Computed values

Q: What does r2SCAN-D4/SMD//B3LYP-D4 give for NH4⁺-assisted Si–Ge cleavage by aqueous HF2⁻ in the Si(GeH3)2(OH)-GeH3 model of SiGe (associative route in 1 M pre-associated etchant with 3 extra explicit solvent waters) (remark: this method missed its lab check)?
A: The ΔG(separated reactants → reactant complex) at 25 °C is 14.7 kJ mol⁻¹, the free energy of the Si–F bond-forming transition state TS1 relative to the isolated reactants at 25 °C is 54.2 kJ mol⁻¹, the G(first intermediate, adduct) − G(separated reactants) at 25 °C is 38.4 kJ mol⁻¹, the ΔG of the second intermediate vs. separated reactants (bond broken, new group bound to the center, 25 °C) is 44.5 kJ mol⁻¹, the TS3 Gibbs energy vs. free reactants (2 H transfers, 25 °C) is 40.1 kJ mol⁻¹ and the Gibbs free energy of the product complex relative to the separated reactants at 25 °C is -63.2 kJ mol⁻¹.

Q: What does ωB97M-V/C-PCM//B3LYP-D4 give for oxidation of the Ge-H bond of GeH2(SiH3)-H (SiGe cluster model) by H2O2(aq) with NH3(aq) (1 mol dm⁻³ preassociated etchant, 3 further water molecules treated explicitly, oxidation in one elementary step) (remark: this method missed its lab check)?
A: The ΔG(separated reactants → reactant complex) at 25 °C is 37.5 kJ mol⁻¹ and the Gibbs free energy of the product complex relative to the separated reactants at 25 °C is -322.8 kJ mol⁻¹.

Q: What does LC-ωPBE-D3(BJ)/SMD//B3LYP-D4 give for the aqueous cleavage of the Sc-O bond of Sc(OH)2(H2O)-OSc(OH)2(H2O) (a cluster model of Sc2O3) by water (3 further explicit waters, in pure water, hydrolysis) (remark: this method missed its lab check; includes the metal's uptake of water; the metal may hold too few waters; forms with a further bridge, which can be much lower, were left out)?
A: The ΔG(separated reactants → reactant complex) at 25 °C is -60.0 kJ mol⁻¹, the relative Gibbs free energy of the Sc–O cleavage TS at 25 °C (separated reactants = 0) is -26.2 kJ mol⁻¹ and the Gibbs free energy of the product complex relative to the separated reactants at 25 °C is -36.7 kJ mol⁻¹.

Q: What does DLPNO-CCSD(T)/CBS//B3LYP-D4 plus ωB97M-V/SMD solvation give for the aqueous cleavage of the Si-O bond of SiF3-OSi(OH)3 (a cluster model of SiO2) by HF (2 further explicit waters, etchant at 1 mol/L, associative path) (remark: this method missed its lab check)?
A: The ΔG(separated reactants → reactant complex) at 25 °C is 23.1 kJ mol⁻¹, the relative Gibbs energy of TS1 (Si-F bond forming and H transfer, 25 °C, separated reactants taken as zero) is 44.3 kJ mol⁻¹, the G(first intermediate, adduct) − G(separated reactants) at 25 °C is 15.5 kJ mol⁻¹, the ΔG_TS2 (Si-O bond forming + H transfer, T = 25 °C, relative to the free reactants) is 51.7 kJ mol⁻¹, the G_rel of intermediate 2 (adduct, 25 °C, reference: reactants at infinite separation) is 21.3 kJ mol⁻¹ and the G_rel of the 3rd TS (Si–O bond scission with H transfer, T = 25 °C, zero at isolated reactants) is 40.0 kJ mol⁻¹.

Task: estimate the ωB97M-V/C-PCM//B3LYP-D4 result for the aqueous oxidation of the Si-H bond of Si(OSiH3)2(SiH3)-H (a cluster model of silicon's native oxide) by H2SO5 (3 further explicit waters, etchant at 1 mol/L, its parts already together, multistep oxidation) (remark: this method missed its lab check).
Answer: ΔG(separated reactants → reactant complex) at 25 °C 36.0 kJ mol⁻¹, free energy of activation from the separated reactants to the first transition state at 25 °C (Si–O bond formation with 3 hydrogen transfers) 83.9 kJ mol⁻¹, ΔG of TS2 relative to the separated reactants (H–O formation, Si–H and O–O cleavage, 3 H transfers, 25 °C) 129.6 kJ mol⁻¹ and Gibbs free energy of the product complex relative to the separated reactants at 25 °C -435.2 kJ mol⁻¹

Q: What does ωB97M-V/C-PCM//B3LYP-D4 give for the aqueous cleavage of the Al-P bond of AlCl2(H2O)-PH2 (a cluster model of AlP) by HBr (3 further explicit waters, etchant at 1 mol/L, its parts already together, a path on which the metal first binds the new group) (remark: this method missed its lab check; includes the metal's uptake of water; the metal may hold too few waters)?
A: The ΔG(separated reactants → reactant complex) at 25 °C is 5.3 kJ mol⁻¹, the free energy of TS1 (H transfer) relative to isolated reactants at 25 °C is 23.9 kJ mol⁻¹, the Gibbs energy of I1 relative to the free reactants, with the bond whole and no new non-water group on the metal, at 25 °C is -108.8 kJ mol⁻¹, the ΔG of TS2 vs. separated reactants (Al–Br formation, 25 °C) is -62.8 kJ mol⁻¹, the free energy of intermediate 2, with the bond unbroken and a new non-aqua ligand on the metal centre, relative to the isolated reactants at 25 °C is -86.1 kJ mol⁻¹ and the free energy at 25 °C of the third activated complex (cleavage of the Al-P bond) with the separated reactants taken as zero is -80.3 kJ mol⁻¹.

Q: What does ωB97M-V/C-PCM//B3LYP-D4 give for the aqueous cleavage of the Ga-N bond of Ga(NH2)2(NH3)-NHGa(NH2)2(NH3) (a cluster model of GaN) by HF with H3O⁺ (3 further explicit waters, etchant at 1 mol/L, its parts already together, a path on which the metal first binds the new group) (remark: this method missed its lab check; includes the metal's uptake of water; the metal may hold too few waters; forms with a further bridge, which can be much lower, were left out)?
A: The ΔG(separated reactants → reactant complex) at 25 °C is -310.8 kJ mol⁻¹, the free energy of the Ga–F bond-forming transition state TS1 relative to the isolated reactants at 25 °C is -277.2 kJ mol⁻¹, the ΔG(INT) relative to isolated reactants (bond unbroken, new metal-bound group other than H₂O, T = 25 °C) is -329.7 kJ mol⁻¹, the free energy of the second transition state (Ga–N bond breaking) relative to the isolated reactants at 25 °C is -259.9 kJ mol⁻¹ and the Gibbs free energy of the product complex relative to the separated reactants at 25 °C is -329.5 kJ mol⁻¹.

Q: What does ωB97M-V/C-PCM//B3LYP-D4 give for the aqueous cleavage of the Si-O bond of Si(OH)3-OB(OH)3⁻ (a cluster model of borosilicate glass) by F⁻ with NH4⁺ (3 further explicit waters, etchant at 1 mol/L, its parts already together, associative path) (remark: this method missed its lab check)?
A: The ΔG(separated reactants → reactant complex) at 25 °C is -10.5 kJ mol⁻¹, the free energy of the Si–F bond-forming transition state TS1 relative to the isolated reactants at 25 °C is 38.5 kJ mol⁻¹, the G(first intermediate, adduct) − G(separated reactants) at 25 °C is 26.1 kJ mol⁻¹, the G_rel of intermediate 2 (adduct, 25 °C, reference: reactants at infinite separation) is 20.2 kJ mol⁻¹, the free energy at 25 °C of the third activated complex (cleavage of the Si-O bond) with the separated reactants taken as zero is 27.7 kJ mol⁻¹ and the Gibbs free energy of the product complex relative to the separated reactants at 25 °C is 21.6 kJ mol⁻¹.

Q: What does DLPNO-CCSD(T)/CBS//B3LYP-D4 plus ωB97M-V/SMD solvation give for the aqueous cleavage of the B-O bond of [BF3-OSiH3]⁻ (a cluster model of borosilicate glass) by acid hydrolysis with H3O⁺ (direct mechanism with no adduct intermediate, 3 additional explicit waters, etchant concentration 1 mol/L) (remark: this method missed its lab check)?
A: The ΔG(separated reactants → reactant complex) at 25 °C is 20.1 kJ mol⁻¹, the TS Gibbs energy relative to the separated reactants at 25 °C (B-O formation, B-O rupture, H transfer) is 95.0 kJ mol⁻¹ and the Gibbs free energy of the product complex relative to the separated reactants at 25 °C is 23.1 kJ mol⁻¹.

Q: What does r2SCAN-D4/SMD//B3LYP-D4 give for aqueous Si-O scission with H3PO4 as the etching species (Si(OH)3-OSiH3 cluster for SiO2) (plus 4 explicit H2O, etchant conc. 1 M, proceeding associatively) (remark: this method missed its lab check)?
A: The ΔG(separated reactants → reactant complex) at 25 °C is 11.7 kJ mol⁻¹, the G(adduct intermediate) − G(separated reactants) at 25 °C is 42.8 kJ mol⁻¹, the ΔG‡ of the second TS (Si–O scission with H transfer, 25 °C) measured from the separated reactants is 56.9 kJ mol⁻¹ and the Gibbs free energy of the product complex relative to the separated reactants at 25 °C is 19.7 kJ mol⁻¹.

Q: What does r2SCAN-D4/SMD//B3LYP-D4 give for the aqueous cleavage of the Si-O bond of Si(OH)3-OSi(NH2)3 (a cluster model of silicon oxynitride) by water (3 further explicit waters, in pure water, associative path) (remark: this method missed its lab check)?
A: The ΔG(separated reactants → reactant complex) at 25 °C is -9.0 kJ mol⁻¹, the G(first intermediate, adduct) − G(separated reactants) at 25 °C is 49.8 kJ mol⁻¹, the Gibbs energy ΔG at 25 °C of transition state 2 (2 hydrogen transfers) referenced to infinitely separated reactants is 58.9 kJ mol⁻¹, the G_rel of intermediate 2 (adduct, 25 °C, reference: reactants at infinite separation) is 30.0 kJ mol⁻¹, the free energy at 25 °C of the third activated complex (cleavage of the Si-O bond) with the separated reactants taken as zero is 46.6 kJ mol⁻¹ and the Gibbs free energy of the product complex relative to the separated reactants at 25 °C is 5.2 kJ mol⁻¹.

Q: What does PBE0-D3(BJ)/SMD//B3LYP-D4 give for aqueous Zn-Se scission with HBr as the etching species (Zn(OH)(H2O)2-SeH cluster for ZnSe) (3 additional explicit water molecules, 1 M preassociated etchant, incoming ligand binds to the metal first) (remark: this method missed its lab check; includes the metal's uptake of water; the metal may hold too few waters)?
A: The ΔG(separated reactants → reactant complex) at 25 °C is -59.8 kJ mol⁻¹, the free energy of the Zn–Br bond-forming transition state TS1 relative to the isolated reactants at 25 °C is -44.5 kJ mol⁻¹, the ΔG(INT) relative to isolated reactants (bond unbroken, new metal-bound group other than H₂O, T = 25 °C) is -79.5 kJ mol⁻¹, the free energy of the second transition state (Zn–Se bond breaking) relative to the isolated reactants at 25 °C is -18.9 kJ mol⁻¹ and the Gibbs free energy of the product complex relative to the separated reactants at 25 °C is -26.0 kJ mol⁻¹.